[r2SCAN] LiSi2BO6 [C2], (20-1) surface: specific surface energy = 0.9 J/m^2